DFT results

crystal; space group; system; method; remark; result
BaCCl; C2/m; (001) surface; vdW-DF-cx; -; surface energy 0.2 J m⁻²
ZrCuSi; Pnma; (210) facet; RPBE; -; "DFT-RPBE NH3 dissociation barrier starting from the gas-phase molecule 0.17 eV; RPBE activation energy for NH3* dissociation 1.13 eV; DFT-RPBE transition state energy for dissociative chemisorption of NH3 0.17 eV; ΔE_ads of undissociated NH3 at the RPBE level -0.96 eV; E_ads(dissociated NH3, adjacent fragments, RPBE) -0.47 eV"
BN: monolayer hexagonal BN with 1 C, 1 O and 1 H added, and 1 B and 2 N removed, structure 914904; -; -; r²SCAN; -; energy relative to the initial configuration -1.99 eV
4H-SiC, doped with 10^20.3 cm⁻³ Al, grown at 2200 °C with anion share 1; -; -; HSE06 defect energies in mass action; in holes, at the solubility limit; log10 of the maximum achievable doping in cm⁻³ 19.38